DFT results

AsF5 (P63/mmc) was studied in r2SCAN+rVV10, where its energy above the convex hull equals 0.0 meV/atom, its cohesive energy of the solid equals 3.50 eV per atom and its theoretical density equals 3.43 g/cm^3. Within r2SCAN+rVV10, CsBaUSe4 (Cmcm) is found to have an energy above the convex hull of 40 meV/atom, a cohesive energy of the solid of 4.53 eV per atom, a theoretical density of 5.52 g/cm^3 and a formation enthalpy with spin-orbit coupling of -1.715 eV per atom.